{"formula": "Co1 Ge4 Ni1 Pd2", "sg": "Pm", "case": "-1% biaxial strain in the (001) plane", "xc": "MACE-MPA-0 (machine-learned potential)", "energy relative to the unstrained cell [meV/atom]": 1.644, "mean in-plane stress, positive in tension [GPa]": -1.787}
{"formula": "15R-zinc sulfide", "sg": "R3m", "case": "-1% biaxial strain in the (0001) plane", "xc": "Stillinger-Weber (force field)", "energy relative to the unstrained cell [meV/atom]": 1.419, "mean in-plane stress, positive in tension [GPa]": -1.229}
{"formula": "Mg1 Pb1", "sg": "Pmma", "case": "-1.5% biaxial strain in the (001) plane", "xc": "MACE-MPA-0 (machine-learned potential)", "remark": "doubtful", "energy relative to the unstrained cell [meV/atom]": 1.240, "mean in-plane stress, positive in tension [GPa]": -0.527}
{"formula": "TaS2", "case": "sheet, +0.8% biaxial strain in its plane", "xc": "PET-MAD-S 1.6 (machine-learned potential)", "energy relative to the unstrained cell [meV/atom]": 0.938, "mean in-plane stress, positive in tension [N/m]": 0.563}
{"formula": "zinc-blende ZnSe", "sg": "F-43m", "case": "-1% biaxial strain in the (001) plane", "xc": "DFT (PBE)", "energy relative to the unstrained cell [meV/atom]": 1.304}
{"formula": "Hf1 Si4 Ti2 Zr1", "sg": "Pm", "case": "+1% biaxial strain in the (010) plane", "xc": "SevenNet-l3i5 (machine-learned potential)", "energy relative to the unstrained cell [meV/atom]": 2.214, "mean in-plane stress, positive in tension [GPa]": 2.138}
{"formula": "tetragonal rutile tin dioxide", "case": "+1.6% uniaxial strain along [001]", "xc": "optB88-vdW", "energy relative to the unstrained cell [meV/atom]": 2.522, "uniaxial stress, positive in tension [GPa]": 3.845}
{"formula": "HfWO4", "sg": "P4/mmm", "case": "+0.75% uniaxial strain along [001]", "xc": "MACE-MPA-0 (machine-learned potential)", "energy relative to the unstrained cell [meV/atom]": 0.912, "uniaxial stress, positive in tension [GPa]": 3.595}